DFT results

MoSSe (P-6m2), uniaxially strained by -1.5% along [11-20]; MACE-MPA-0+D3(BJ) (machine-learned potential); E_strained − E_unstrained: 3.059 meV/atom; applied uniaxial stress (σ > 0 for tension): -3.487 GPa
ScSbGe2Te2 (P4mm), biaxially strained by +1% in the (001) plane; PBEsol; E_strained − E_unstrained: 1.653 meV/atom; mean in-plane stress σ_∥ (positive = tensile): 1.160 GPa
alpha-Zn3V2O8, biaxially strained by +0.8% in the (100) plane; SevenNet-0+D3(BJ) (machine-learned potential); E_strained − E_unstrained: 0.845 meV/atom; mean in-plane stress σ_∥ (positive = tensile): 1.482 GPa
CuAu-ordered InGaSb2, uniaxially strained by +2% along [110]; SCAN; E_strained − E_unstrained: 1.594 meV/atom; applied uniaxial stress (σ > 0 for tension): 0.893 GPa